{"formula": "Si(100)-(2×1), with one F on each dimer atom", "case": "etch step (*Si)2SiF2 + Br(g) → (*Si)SiBrF2 + *Si• (Br• breaking the Si-Si back bond; once the site has reacted with 1 F2), 1.18 nm² cell", "xc": "r²SCAN+rVV10", "remark": "the path was followed in a higher electronic state", "length of the new Si-Br bond in the product [Å]": 2.18}